First-principles data

Within binary-encounter-Bethe (BEB) theory on Hartree-Fock orbitals with an ωB97M-V threshold, gaseous Rh(PF3) (name: (trifluorophosphine)rhodium) (remark: not checked against measurements; Hartree-Fock's electronic state may differ from DFT's) is found to have a 70 eV total electron ionisation (EI) cross-section of 10.6 Å², a 100 eV total electron ionisation (EI) cross-section of 11.0 Å², a 200 eV total electron ionisation (EI) cross-section of 9.57 Å², a 500 eV total electron ionisation (EI) cross-section of 6.11 Å² and a 1000 eV total electron ionisation (EI) cross-section of 3.84 Å².

Within binary-encounter-Bethe (BEB) theory on Hartree-Fock orbitals with an ωB97M-V threshold, gaseous Te(CF3) (name: (trifluoromethyl)tellurium) (remark: not checked against measurements) is found to have a 70 eV total electron ionisation (EI) cross-section of 8.30 Å², a 100 eV total electron ionisation (EI) cross-section of 8.34 Å², a 200 eV total electron ionisation (EI) cross-section of 7.04 Å², a 500 eV total electron ionisation (EI) cross-section of 4.40 Å² and a 1000 eV total electron ionisation (EI) cross-section of 2.75 Å².

Within binary-encounter-Bethe (BEB) theory on Hartree-Fock orbitals with an ωB97M-V threshold, gaseous SbI (name: antimony monoiodide) (remark: not checked against measurements) is found to have a 70 eV total electron ionisation (EI) cross-section of 10.3 Å², a 100 eV total electron ionisation (EI) cross-section of 9.17 Å², a 200 eV total electron ionisation (EI) cross-section of 6.45 Å², a 500 eV total electron ionisation (EI) cross-section of 3.46 Å² and a 1000 eV total electron ionisation (EI) cross-section of 2.02 Å².

Within binary-encounter-Bethe (BEB) theory on Hartree-Fock orbitals with an ωB97M-V threshold, gaseous ReCl4 (name: rhenium tetrachloride) (remark: not checked against measurements; Hartree-Fock's electronic state may differ from DFT's) is found to have a 70 eV total electron ionisation (EI) cross-section of 15.8 Å², a 100 eV total electron ionisation (EI) cross-section of 15.3 Å², a 200 eV total electron ionisation (EI) cross-section of 12.1 Å², a 500 eV total electron ionisation (EI) cross-section of 7.07 Å² and a 1000 eV total electron ionisation (EI) cross-section of 4.27 Å².

Within binary-encounter-Bethe (BEB) theory on Hartree-Fock orbitals with an ωB97M-V threshold, gaseous Co(OH) (name: hydroxocobalt) (remark: not checked against measurements; its ionization threshold is unsure; Hartree-Fock's electronic state may differ from DFT's; spin-contaminated) is found to have a 70 eV total electron ionisation (EI) cross-section of 5.10 Å², a 100 eV total electron ionisation (EI) cross-section of 5.12 Å², a 200 eV total electron ionisation (EI) cross-section of 4.45 Å², a 500 eV total electron ionisation (EI) cross-section of 2.92 Å² and a 1000 eV total electron ionisation (EI) cross-section of 1.88 Å².

gaseous SbH2(SiH3) (name: dihydrido(silyl)antimony) was studied in binary-encounter-Bethe (BEB) theory on Hartree-Fock orbitals with an ωB97M-V threshold (remark: not checked against measurements), where its 70 eV total electron ionisation (EI) cross-section equals 9.92 Å², its 100 eV total electron ionisation (EI) cross-section equals 9.04 Å², its 200 eV total electron ionisation (EI) cross-section equals 6.51 Å², its 500 eV total electron ionisation (EI) cross-section equals 3.54 Å² and its 1000 eV total electron ionisation (EI) cross-section equals 2.08 Å².

gaseous SbH2I (name: dihydridoiodoantimony) was studied in binary-encounter-Bethe (BEB) theory on Hartree-Fock orbitals with an ωB97M-V threshold (remark: not checked against measurements), where its 70 eV total electron ionisation (EI) cross-section equals 10.7 Å², its 100 eV total electron ionisation (EI) cross-section equals 9.65 Å², its 200 eV total electron ionisation (EI) cross-section equals 6.89 Å², its 500 eV total electron ionisation (EI) cross-section equals 3.73 Å² and its 1000 eV total electron ionisation (EI) cross-section equals 2.18 Å².

Within binary-encounter-Bethe (BEB) theory on Hartree-Fock orbitals with an ωB97M-V threshold, gaseous AgCl(C2H4) (name: chloro(ethylene)silver) (remark: not checked against measurements; Hartree-Fock's electronic state may differ from DFT's) is found to have a 70 eV total electron ionisation (EI) cross-section of 13.4 Å², a 100 eV total electron ionisation (EI) cross-section of 13.1 Å², a 200 eV total electron ionisation (EI) cross-section of 10.6 Å², a 500 eV total electron ionisation (EI) cross-section of 6.35 Å² and a 1000 eV total electron ionisation (EI) cross-section of 3.89 Å².

Within binary-encounter-Bethe (BEB) theory on Hartree-Fock orbitals with an ωB97M-V threshold, gaseous Ru(OAc)2 (name: bis(acetato)ruthenium) (remark: not checked against measurements; Hartree-Fock's electronic state may differ from DFT's) is found to have a 70 eV total electron ionisation (EI) cross-section of 17.7 Å², a 100 eV total electron ionisation (EI) cross-section of 18.1 Å², a 200 eV total electron ionisation (EI) cross-section of 15.4 Å², a 500 eV total electron ionisation (EI) cross-section of 9.58 Å² and a 1000 eV total electron ionisation (EI) cross-section of 5.94 Å².

gaseous MoCl4(PMe3) (name: tetrachloro(trimethylphosphine)molybdenum) was studied in binary-encounter-Bethe (BEB) theory on Hartree-Fock orbitals with an ωB97M-V threshold (remark: not checked against measurements; Hartree-Fock's electronic state may differ from DFT's), where its 70 eV total electron ionisation (EI) cross-section equals 27.9 Å², its 100 eV total electron ionisation (EI) cross-section equals 27.0 Å², its 200 eV total electron ionisation (EI) cross-section equals 21.1 Å², its 500 eV total electron ionisation (EI) cross-section equals 12.2 Å² and its 1000 eV total electron ionisation (EI) cross-section equals 7.38 Å².

Within binary-encounter-Bethe (BEB) theory on Hartree-Fock orbitals with an ωB97M-V threshold, gaseous GeMeCl (name: chloro(methyl)germanium) (remark: not checked against measurements) is found to have a 70 eV total electron ionisation (EI) cross-section of 9.83 Å², a 100 eV total electron ionisation (EI) cross-section of 9.26 Å², a 200 eV total electron ionisation (EI) cross-section of 6.99 Å², a 500 eV total electron ionisation (EI) cross-section of 3.94 Å² and a 1000 eV total electron ionisation (EI) cross-section of 2.35 Å².

gaseous PtO (name: platinum monoxide) was studied in binary-encounter-Bethe (BEB) theory on Hartree-Fock orbitals with an ωB97M-V threshold (remark: not checked against measurements; Hartree-Fock's electronic state may differ from DFT's), where its 70 eV total electron ionisation (EI) cross-section equals 7.33 Å², its 100 eV total electron ionisation (EI) cross-section equals 7.29 Å², its 200 eV total electron ionisation (EI) cross-section equals 6.07 Å², its 500 eV total electron ionisation (EI) cross-section equals 3.73 Å² and its 1000 eV total electron ionisation (EI) cross-section equals 2.31 Å².